Within r2SCAN+rVV10, monoclinic CeCs2Cl4F2 (C2/m) is found to have a net magnetic moment of 0.0 μB per atom.
monoclinic FeNa3F6 was studied in r2SCAN+U, where its density equals 3.22 g/cm³ and its energy above competing phases equals -31 meV/atom.
tetragonal LiSiBO4 (I-4) was studied in AFQMC on cohesion (with the RPA's size correction), where its cohesive energy by AFQMC equals 6.18 eV per atom and its share of the cohesive energy that comes from correlation equals 29 %.
triclinic rubidium copper oxide Rb4CuO4 (P-1) was studied in r2SCAN, where its net magnetic moment equals 0.0 μB per atom.
Within PBE force theorem, RbCoO2 (I-42d) (transition: Néel) is found to have a Curie-Weiss temperature by the force theorem of -989 K, a magnon bandwidth by the force theorem of 222 meV and a magnon speed by the force theorem of 70.3 km/s.
Within r2SCAN+U, cubic beryllium cobalt oxide BeCo2O4 (Fd-3m) is found to have a density of 5.60 g/cm³ and an energy above competing phases of 14 meV/atom.
orthorhombic NbCaO3 was studied in r2SCAN, where its volume equals 12 Å³ per atom.
hexagonal Fe3Ta3BP2 (P-62m) was studied in r2SCAN, where its largest atomic moment equals 2.04 μB, its magnetisation equals 0.00 T, its size of the spin polarisation at Fermi level equals 0.0 % and its lead of parallel spins over the best other order equals -69 meV per magnetic atom.
orthorhombic calcium cadmium arsenide Ca2CdAs2 (Cmc21) was studied in r2SCAN with spin-orbit coupling, where its split-off energy of the valence edge in r2SCAN equals 0.237 eV, its spin splitting at the valence edge in r2SCAN equals 1 meV, its Rashba coefficient of the valence edge in r2SCAN equals 0.12 eV Å, its share of the valence edge's spins on one axis in r2SCAN equals 72 % and its spin splitting at the conduction edge in r2SCAN equals 0.000 meV.
Within r2SCAN+U, trigonal MnSrTeO6 (P312) is found to have a net magnetic moment of 0.0 μB per atom.
Ni4H (P-43m) was studied in r2SCAN, where its largest atomic moment equals 0.61 μB, its magnetisation equals 0.60 T, its size of the spin polarisation at Fermi level equals 73 % and its lead of parallel spins over the best other order equals 41.8 meV per magnetic atom.
tetragonal rubidium cobalt fluoride Rb3Co4F12 (P4/mmm) was studied in r2SCAN, where its volume equals 14 Å³ per atom.
Within HSE06, tetragonal CdCu2SiS4 (I-42m) is found to have a calculated band gap of 2.4 eV. As measured, CdCu2SiS4 (wurtz-stannite, Pmn21) has a band gap of 2.45 eV (300 K, indirect).
triclinic calcium iron oxide Ca2Fe3O7 (P-1) was studied in r2SCAN, where its formation energy equals -2.2 eV per atom.
CsVF3 (R-3m) was studied in r2SCAN+U, where its density equals 4.66 g/cm³ and its energy above competing phases equals 7 meV/atom.
trigonal potassium lead fluoride K2PbF6 (P-3m1) was studied in HSE06, where its calculated least direct gap equals 5.54 eV.